Computed values

CuRhBa<sub>3</sub> in P2<sub>1</sub>/m, No. 11 was studied in r2SCAN, where its electronic density of states at the Fermi level N(E<sub>F</sub>) equals 0.40 per eV per atom.
low-temperature Sn<sub>2</sub>Ni<sub>3</sub> was studied in r2SCAN, where its electronic density of states at the Fermi level N(E<sub>F</sub>) equals 0.58 per eV per atom.
Within r2SCAN+rVV10, InMnSr<sub>2</sub>Se<sub>5</sub> in Cmc2<sub>1</sub>, No. 36 is found to have an electronic density of states at the Fermi level N(E<sub>F</sub>) of 0.25 per eV per atom.
InMgBa<sub>2</sub> in Cmcm, No. 63 was studied in r2SCAN, where its electronic density of states at the Fermi level N(E<sub>F</sub>) equals 0.62 per eV per atom.
Within r2SCAN+U, VO<sub>2</sub>Te in C2/m, No. 12 is found to have an electronic density of states at the Fermi level N(E<sub>F</sub>) of 0.31 per eV per atom.
Within r2SCAN, Ti<sub>2</sub>CBi in P6<sub>3</sub>/mmc, No. 194 is found to have an electronic density of states at the Fermi level N(E<sub>F</sub>) of 0.75 per eV per atom.
AlEu in Pmmn, No. 59 was studied in r2SCAN, where its electronic density of states at the Fermi level N(E<sub>F</sub>) equals 0.72 per eV per atom.
Within r2SCAN, Al<sub>9</sub>Ru<sub>2</sub>Ba in P6/mmm, No. 191 is found to have an electronic density of states at the Fermi level N(E<sub>F</sub>) of 0.39 per eV per atom.
Within r2SCAN, PtPu<sub>2</sub> in Pnma, No. 62 is found to have an electronic density of states at the Fermi level N(E<sub>F</sub>) of 1.46 per eV per atom.
Ca2Rh4CuAs3 in P-4m2 was studied in r2SCAN, where its electronic density of states at the Fermi level N(E<sub>F</sub>) equals 0.58 per eV per atom.
Within r2SCAN, PdTeSe in Pmn2<sub>1</sub>, No. 31 is found to have an electronic density of states at the Fermi level N(E<sub>F</sub>) of 0.44 per eV per atom.
GaAgSr<sub>3</sub> in Cmcm, No. 63 was studied in r2SCAN+rVV10, where its electronic density of states at the Fermi level N(E<sub>F</sub>) equals 0.71 per eV per atom.
Mg2Rh3In3 in Immm was studied in r2SCAN, where its electronic density of states at the Fermi level N(E<sub>F</sub>) equals 0.32 per eV per atom.
Au<sub>2</sub>YSi<sub>2</sub> in I4/mmm, No. 139 was studied in r2SCAN, where its electronic density of states at the Fermi level N(E<sub>F</sub>) equals 0.23 per eV per atom.
Within r2SCAN, PtPdRhNi in I-4m2, No. 119 is found to have an electronic density of states at the Fermi level N(E<sub>F</sub>) of 0.93 per eV per atom.
ordered La<sub>3</sub>Ga<sub>0.5</sub>Al<sub>0.5</sub> in I4/mmm, No. 139 was studied in r2SCAN, where its electronic density of states at the Fermi level N(E<sub>F</sub>) equals 0.94 per eV per atom.
dysprosium platinum germanide (DyPt₂Ge₂) in P4/nmm was studied in r2SCAN, where its electronic density of states at the Fermi level N(E<sub>F</sub>) equals 0.51 per eV per atom.
MnTa3Se8 in Imm2 was studied in r2SCAN+rVV10, where its electronic density of states at the Fermi level N(E<sub>F</sub>) equals 0.36 per eV per atom.
CrWV<sub>3</sub> in C2/m, No. 12 was studied in r2SCAN, where its electronic density of states at the Fermi level N(E<sub>F</sub>) equals 1.02 per eV per atom.
AgPd<sub>2</sub>Y<sub>4</sub> in R-3m, No. 166 was studied in r2SCAN, where its electronic density of states at the Fermi level N(E<sub>F</sub>) equals 0.63 per eV per atom.
GaAu<sub>3</sub>Sr<sub>2</sub> in Fmmm, No. 69 was studied in r2SCAN, where its electronic density of states at the Fermi level N(E<sub>F</sub>) equals 0.57 per eV per atom.
CoTaB in Pmmn, No. 59 was studied in r2SCAN, where its electronic density of states at the Fermi level N(E<sub>F</sub>) equals 0.28 per eV per atom.
Zn<sub>2</sub>Ag<sub>7</sub>Sr<sub>3</sub> in R-3m, No. 166 was studied in r2SCAN, where its electronic density of states at the Fermi level N(E<sub>F</sub>) equals 0.54 per eV per atom.
Ir<sub>4</sub>Ti<sub>4</sub>Zr<sub>5</sub> in I4/m, No. 87 was studied in r2SCAN, where its electronic density of states at the Fermi level N(E<sub>F</sub>) equals 0.71 per eV per atom.